DFT results

According to r2SCAN+rVV10, a Ta atom (in C6H21HfN3O4Ta; bonded to 4 O, and to 2 O of the surface) of the adsorbed product of the step Ta-O-H* + Hf(NMe2)4 → Ta-O-Hf(NMe2)3* + HNMe2 (earlier: TaCl5 binds at O-H and loses Cl as HCl, then H2O replaces the grafted group's Cl with OH, releasing HCl (four times)) on (101) surface of α-cristobalite SiO2 with a single-silanol density of 4.9 nm⁻² (surface concentration Γ = 0.61 nm⁻²) (remark: the product may have lower forms) has a shortest Ta–O bond length of 1.83 Å, a Ta-O bond length (max) of 2.00 Å, a min. Ta-O bond length (to surface) of 1.95 Å, a Ta-O bond length to surface (max) of 2.64 Å and a vertical offset Δz from the highest non-H atom of the pre-adsorption surface of 1.4 Å.